Crystal & Symmetry & Case & Method & Remark & Relaxation volume for q = -1, E$_F$ at the VBM [Å³] & Relaxation volume ΔV$_{rel}$ of the -1 charge state, Fermi energy at the conduction band edge [Å³] \\
\hline
disilicon dinitride oxide & Cmc2$_1$, #36 & pair made of an O-site vacancy and an O-site vacancy, most stable geometry for each charge state & DFT (r2SCAN) & not checked against measurements & -13.7 & -24.3 \\